First-principles data

[r2SCAN] InSn (P-6m2), (11-20) surface, 14.6 Å film (remark: doubtful: it includes the strain energy of another functional's geometry): γ_surf = 0.37 J/m2
[HISS] In2W3O12 (indium tungsten oxide) (Pbcn, no. 60), (100) face, t_film = 13.5 Å (remark: doubtful: it includes the strain energy of another functional's geometry): γ_surf = 0.37 J/m2
[MACE-MPA-0 (machine-learned potential)] scheelite HfGeO4, (101) face, t_film = 4.4 Å: γ_surf = 0.95 J/m2
[PET-OMat-S (machine-learned potential)] Sr2AuSb (strontium gold antimonide) (Fm-3m, no. 225), (110) face, t_film = 8.2 Å: γ_surf = 0.48 J/m2
[HSE06] Ag2HgGeS2Se2 (Fmm2, no. 42), (110) face, t_film = 5.8 Å: γ_surf = 0.37 J/m2
[PET-OMat-S (machine-learned potential)] LiFeO3 (Pnna), (100) surface, 7.1 Å film (remark: not the ground state): γ_surf = 0.82 J/m2
[HSEsol] Pb5S2Se3 (Immm, no. 71), (100) face, t_film = 8.5 Å (remark: doubtful: it includes the strain energy of another functional's geometry): γ_surf = 0.33 J/m2
[EAM (force field)] intermetallic Au3Ag7 (C2/m, no. 12), (100) face, t_film = 7.9 Å: γ_surf = 1.08 J/m2
[r2SCAN] KBS2 (R-3c, no. 167), (11-20) face, t_film = 7.8 Å: γ_surf = 0.27 J/m2
[N12-SX] NaIBr3 (P-1, no. 2), (100) face, t_film = 11.1 Å (remark: doubtful: it includes the strain energy of another functional's geometry): γ_surf = 0.08 J/m2
[SevenNet-0 (machine-learned potential)] CsRhSe2 (cesium rhodium selenide) (P-3m1, no. 164), (11-20) face, t_film = 7.7 Å: γ_surf = 0.15 J/m2
[LDA] Sc2SbSe (Pmmn), (001) surface, 20.7 Å film (remark: doubtful: it includes the strain energy of another functional's geometry): γ_surf = 1.15 J/m2
[LDA] CsTlTe (cesium thallium telluride) (P3m1, no. 156), (11-20) face, t_film = 12.4 Å (remark: doubtful: it includes the strain energy of another functional's geometry): γ_surf = 0.23 J/m2
[r2SCAN] ZrS2 (zirconium sulfide) (Fd-3m, no. 227), (001) face, t_film = 5.1 Å: γ_surf = 0.54 J/m2
[PET-MAD-S 1.6 (machine-learned potential)] Sc2O (scandium oxide) (P-3m1, no. 164), (11-20) face, t_film = 8.0 Å: γ_surf = 1.19 J/m2
[LDA] MgRhIn2 (Cmcm), (001) surface, 12.6 Å film (remark: doubtful: it includes the strain energy of another functional's geometry): γ_surf = 1.25 J/m2